First-principles data

Within r2SCAN+D4, 2H-molybdenum(IV) telluride is found to have a density-of-states mass of the electrons of 1.97 mₑ, an electrons' least distance to the next band, among the states near their edge of 0.40 eV, an electron mass in the lightest direction of 0.58 mₑ, an electron mass in the heaviest direction of 0.59 mₑ, an electrons' distance to the next band at their edge of 0.66 eV and a density-of-states mass of the holes of 1.48 mₑ.
Ca1 Pb2 S4 Sr1 (space group P4/nmm) was studied in r²SCAN, where its density-of-states mass of the electrons equals 1.10 mₑ, its electron mass in the lightest direction equals 0.17 mₑ, its electron mass in the heaviest direction equals 11.09 mₑ, its electrons' distance to the next band at their edge equals 0.15 eV, its density-of-states mass of the holes equals 1.19 mₑ and its hole mass in the lightest direction equals 0.18 mₑ.
Cr2S3 (space group R-3c) was studied in r2SCAN+rVV10, where its density-of-states mass of the electrons equals 4.59 mₑ, its electron mass in the lightest direction equals 1.04 mₑ, its electron mass in the heaviest direction equals 2.88 mₑ, its electrons' distance to the next band at their edge equals 0.27 eV, its density-of-states mass of the holes equals 0.52 mₑ and its hole mass in the lightest direction equals 0.67 mₑ.
Zn2P2Se6 (space group P-31m) was studied in r²SCAN, where its density-of-states mass of the electrons equals 0.21 mₑ, its electron mass in the lightest direction equals 0.15 mₑ, its electron mass in the heaviest direction equals 0.45 mₑ, its electrons' distance to the next band at their edge equals 1.06 eV, its density-of-states mass of the holes equals 0.98 mₑ and its hole mass in the lightest direction equals 0.42 mₑ.
Ca1 N2 Sn1 (space group R-3m) was studied in r²SCAN, where its density-of-states mass of the electrons equals 0.20 mₑ, its electron mass in the lightest direction equals 0.20 mₑ, its electron mass in the heaviest direction equals 0.22 mₑ, its electrons' distance to the next band at their edge equals 2.34 eV, its density-of-states mass of the holes equals 2.89 mₑ and its hole mass in the lightest direction equals 0.64 mₑ.
Within r2SCAN+rVV10, Ag1 Ga1 Hg1 Se3 (space group C222_1) is found to have a density-of-states mass of the electrons of 0.13 mₑ, an electron mass in the lightest direction of 0.13 mₑ, an electron mass in the heaviest direction of 0.16 mₑ, an electrons' distance to the next band at their edge of 1.05 eV, a density-of-states mass of the holes of 2.74 mₑ and a hole mass in the lightest direction of 0.98 mₑ.
copper chromium disulfide (space group R3m) was studied in r²SCAN, where its density-of-states mass of the electrons equals 8.80 mₑ, its electron mass in the lightest direction equals 1.65 mₑ, its electron mass in the heaviest direction equals 44.42 mₑ, its electrons' distance to the next band at their edge equals 0.69 eV, its density-of-states mass of the holes equals 1.78 mₑ and its hole mass in the lightest direction equals 0.91 mₑ.
Within r²SCAN, RbLiSnO2 (space group C2/m) is found to have a density-of-states mass of the electrons of 1.01 mₑ, an electron mass in the lightest direction of 0.66 mₑ, an electron mass in the heaviest direction of 2.61 mₑ, an electrons' distance to the next band at their edge of 1.77 eV, a density-of-states mass of the holes of 4.09 mₑ and a hole mass in the lightest direction of 2.49 mₑ.